DFT results

SiGe in Iba2, No. 45 was studied in SevenNet-l3i5 (machine-learned potential), where its mixing energy relative to Si and Ge in the Ia3̄ structure equals 9.313 meV/atom.
Within SevenNet-l3i5 (machine-learned potential), Si₇Ge in R3, No. 146 is found to have a mixing energy relative to Si and Ge in the Ia3̄ structure of 1.317 meV/atom.